First-principles data

With DFT-r2SCAN, we obtain for an O atom (bonded to 1 In and 2 Ga; 3.92 Å from the defect) at an O vacancy holding one H (charge -1; as H on metal; the missing O was bonded to 2 In and 1 Zn; nearest metals In at 1.4 Å, In at 2.4 Å, Zn at 2.6 Å, Ga at 3.1 Å and In at 3.7 Å) in low-density amorphous InGaZnO4 (4.75 g/cm³) (remark: such values missed their lab check; a learned potential made the glass; metals trap two of the electrons, and in HSE06 such forms are almost never as stable as charge +1) a quadrupole coupling C_Q of ¹⁷O of 5.47 MHz and a field-gradient asymmetry η of 0.56.